DFT results

Within r2SCAN, PtTe$_{5}$ (space group P2/m, #10) is found to have a mean atomic volume of 30 Å³ per atom.